Simulation summary

isolated neutral Ne–Co atom pair, lowest state found, repulsive part of V(R), classical collision of moving Co with stationary Ne, lab-frame projectile energy / scalar-relativistic r²SCAN (remark: not checked against measurements) / cross-section for nuclear stopping at an energy of 392 eV: 375 eV Å² / cross-section for nuclear stopping at an energy of 1176 eV: 627 eV Å² / cross-section for nuclear stopping at an energy of 3920 eV: 995 eV Å² / cross-section for nuclear stopping at an energy of 11761 eV: 1380 eV Å²